r²SCAN+D4 gives ordered GeSe0.5S0.5 (space group P21/m, no. 11) a m*_e along the lightest axis of 0.29 mₑ, a maximum directional electron effective mass of 0.75 mₑ, an energy of the next band above the CBM at the same k-point, relative to the CBM of 1.16 eV, a closest approach in energy of the next band to the lowest conduction band in the vicinity of the CBM of 0.00 eV, a magnitude of the exchange splitting of the conduction band edge of 0.00 eV and a minimum eigenvalue of the hole effective-mass tensor of 0.46 mₑ.